Pt-In compound Pt$_2$In$_3$ (space group No. 164), (01-11) face; RPBE; RPBE E$_{ads}$(O$_2$, molecular) -0.44 eV
gadolinium ruthenium boride (GdRu$_2$B$_2$) (space group No. 70); r²SCAN; atomic volume 14.4 Å³/atom
lanthanum silver iridium oxide (La$_7$Ag$_8$IrO$_{16}$) (space group No. 166); B3LYP; mass density 6.18 g/cm3; energy relative to competing phases 72 meV atom⁻¹
CrNb8Mo3O32 (space group P1); r²SCAN; modulus of rigidity 53 GPa; Young's modulus 140 GPa
Ag-Sn compound Ag$_3$Sn (space group No. 59); DFT-LDA; mass density 10.48 g/cm3; density of states at the Fermi energy 0.27 per eV per atom; vs observed: density = 9.93 g/cm³ (Cu3Ti type (oP8))
lithium thulium tungsten oxide (LiTmW$_2$O$_8$) (space group No. 13), no spin; r²SCAN; atomic volume 11.9 Å³/atom
strontium copper oxide (SrCu$_2$O$_4$) (space group No. 88); r²SCAN; mass density 5.52 g/cm3; energy relative to competing phases -90 meV atom⁻¹; E$_{coh}$ 4.46 eV atom⁻¹
Ba-Ir-Ga compound BaIrGa$_3$ (space group No. 63); r²SCAN; calculated energy band gap 0.00 eV
CaSb$_2$Te$_4$ (space group No. 166); r²SCAN+rVV10; net magnetization 0.00 μB per atom
rhodium thallium tin sulfide (Rh$_3$TlSnS$_2$) (space group No. 166), (01-15) face; r²SCAN+rVV10; surface formation energy 1.13 J/m²
manganese cobalt germanide (Mn$_3$Co$_4$Ge) (space group No. 139), (114) face; RPBE; adsorption energy of atomic oxygen at the GGA-RPBE level -0.859 eV
(100)-oriented luzonite-type In$_{0.25}$Ga$_{0.75}$As surface; r²SCAN+rVV10; surface formation energy 0.97 J/m²
K2NiF4-type Ca$_2$GeO$_4$; r²SCAN; mass density 4.42 g/cm3; energy relative to competing phases 99 meV atom⁻¹; E$_{coh}$ 5.48 eV atom⁻¹; vs observed: density = 4.42 g/cm³ (K2NiF4 type, 298 K, X-ray density, X-ray powder diffraction)
Sc-Co-Ag-Sn compound Sc$_2$CoAgSn$_2$ (space group No. 11); r²SCAN+rVV10; bulk modulus K 92 GPa
potassium copper chloride (K$_2$CuCl$_5$) (space group No. 62), (101) face; r²SCAN+rVV10 (remark: perhaps lowered by a distortion); surface formation energy 0.28 J/m²
Cs-Au compound Cs$_3$Au$_2$ (space group No. 62), (101) face; r²SCAN; E$_{vac}$ − E$_F$ 1.81 eV
tetragonal PbTiO3 (space group P4mm); HSE (remark: or more); largest principal electron effective mass (HSE06) 50 m_0
ZnMnSi2O6 (space group C2/c); r²SCAN+U; bulk modulus K 98 GPa
wurtzite GaAs (space group P63mc); r²SCAN+rVV10; bulk modulus K 75 GPa; vs observed: GaAs (F-43m): bulk modulus = 75.4 GPa (298 K, adiabatic)
lanthanum cobalt nitride (LaCoN$_3$) (space group No. 12); r²SCAN+rVV10, without spin-orbit coupling, over all directions; electron effective mass m* 1.88 m_0
palladium zinc antimonide (Pd$_9$ZnSb$_2$) (space group No. 123); r²SCAN; mass density 11.20 g/cm3; energy relative to competing phases 25 meV atom⁻¹; E$_{coh}$ 4.01 eV atom⁻¹; density of states at the Fermi energy 0.27 per eV per atom
magnesium indium sulfide (Mg$_3$In$_2$S$_6$) (space group No. 5); r²SCAN; atomic volume 20.2 Å³/atom
iron cobalt germanide (Fe$_5$Co$_4$Ge) (space group No. 12), isolated Ag solute atom; r²SCAN; solution energy of Ag 1.71 eV; Ag solution enthalpy at saturation 1.71 eV; relaxation volume of the Ag solute 8.9 Å^3
hafnium titanium antimonide (HfTiSb) (space group No. 62), (210) face; r²SCAN (remark: on (210), O next to Ti, H to Hf and Ti); r2SCAN H$_2$O* dissociation barrier 0.34 eV; DFT-r2SCAN transition-state energy for bond cleavage in H$_2$O -0.539 eV